{"compound": "C5 Ge1 Si6", "space_group": "Pmm2", "system": "neutral V_C defect (site 3 of 3), 48-atom supercell", "method": "DFT (r2SCAN)", "mean outward relaxation of the nearest neighbours around the defect [Å]": -0.067, "displacement d_max of the most displaced host atom [Å]": 0.379}
{"compound": "C3 Hf1 Ti2", "space_group": "P-3m1", "system": "neutral V_Ti defect, 24-atom supercell", "method": "DFT (r2SCAN)", "mean outward relaxation of the nearest neighbours around the defect [Å]": 0.081, "displacement d_max of the most displaced host atom [Å]": 0.082}
{"compound": "C1 Ge1 Si2", "space_group": "R3m", "system": "neutral Ge_Si defect (next to 4 C), 32-atom supercell", "method": "DFT (PBEsol)", "mean outward relaxation of the nearest neighbours around the defect [Å]": 0.075, "displacement d_max of the most displaced host atom [Å]": 0.081}
{"compound": "Se1 Te5 Zn6", "space_group": "P3m1", "system": "neutral V_Te defect (site 4 of 5), 36-atom supercell", "method": "DFT (PBEsol)", "mean outward relaxation of the nearest neighbours around the defect [Å]": -0.435, "displacement d_max of the most displaced host atom [Å]": 0.834}
{"compound": "CuGaO2", "space_group": "Pna21", "system": "neutral Ga vacancy, 32-atom cell", "method": "DFT (PBEsol)", "mean outward relaxation of the nearest neighbours around the defect [Å]": 0.490, "displacement d_max of the most displaced host atom [Å]": 1.177}
{"compound": "In3 Ni2", "space_group": "P-3m1", "system": "neutral V_Ni defect, 30-atom supercell", "method": "DFT (PBEsol)", "mean outward relaxation of the nearest neighbours around the defect [Å]": -0.017, "displacement d_max of the most displaced host atom [Å]": 0.086}
{"compound": "N4 O1 Se1 Si4", "space_group": "Cm", "system": "neutral V_N defect (site 2 of 2), 30-atom supercell", "method": "DFT (PBEsol)", "mean outward relaxation of the nearest neighbours around the defect [Å]": -0.105, "displacement d_max of the most displaced host atom [Å]": 0.273}
{"compound": "Ga1 P3 Sr3", "space_group": "Cmce", "system": "neutral V_Sr defect (7-fold site), 28-atom supercell", "method": "DFT (PBEsol)", "mean outward relaxation of the nearest neighbours around the defect [Å]": -0.094, "displacement d_max of the most displaced host atom [Å]": 0.967}
{"compound": "HgZnSeTe", "space_group": "P2", "system": "neutral Te vacancy (next to 1 Hg and 3 Zn), 24-atom cell", "method": "DFT (PBEsol)", "mean outward relaxation of the nearest neighbours around the defect [Å]": 0.386, "displacement d_max of the most displaced host atom [Å]": 1.476}
{"compound": "Mg5 O6 Zn1", "space_group": "Cmmm", "system": "neutral V_O defect (site 4 of 4), 24-atom supercell", "method": "DFT (r2SCAN)", "mean outward relaxation of the nearest neighbours around the defect [Å]": -0.035, "displacement d_max of the most displaced host atom [Å]": 0.279}
{"compound": "Mo2RuIrO8", "space_group": "Cmmm", "system": "neutral O vacancy (next to 1 Ir, 1 Mo and 1 Ru), 24-atom cell", "method": "DFT (PBE)", "mean outward relaxation of the nearest neighbours around the defect [Å]": -0.055, "displacement d_max of the most displaced host atom [Å]": 0.259}
{"compound": "B1 In1 P2", "space_group": "P3m1", "system": "neutral In_B defect, 36-atom supercell", "method": "DFT (r2SCAN)", "mean outward relaxation of the nearest neighbours around the defect [Å]": 0.386, "displacement d_max of the most displaced host atom [Å]": 0.450}
{"compound": "Ni2 Si1 Ta3", "space_group": "Fd-3m", "system": "neutral Ta_Ni defect, 24-atom supercell", "method": "DFT (PBEsol)", "mean outward relaxation of the nearest neighbours around the defect [Å]": 0.064, "displacement d_max of the most displaced host atom [Å]": 0.126}
{"compound": "ordered In0.5Al0.5P", "space_group": "P-4m2", "system": "neutral V_P defect, 32-atom supercell", "method": "DFT (PBEsol)", "mean outward relaxation of the nearest neighbours around the defect [Å]": -0.202, "displacement d_max of the most displaced host atom [Å]": 0.484}
{"compound": "LiNbO2", "space_group": "P63/mmc", "system": "neutral Li-on-Nb antisite, 32-atom cell", "method": "DFT (r2SCAN)", "mean outward relaxation of the nearest neighbours around the defect [Å]": 0.002, "displacement d_max of the most displaced host atom [Å]": 0.067}
{"compound": "ordered Sn0.25Si0.25Ge0.5", "space_group": "P3m1", "system": "neutral V_Ge defect (next to 3 Ge and 1 Sn), 36-atom supercell", "method": "DFT (PBEsol)", "mean outward relaxation of the nearest neighbours around the defect [Å]": -0.294, "displacement d_max of the most displaced host atom [Å]": 0.730}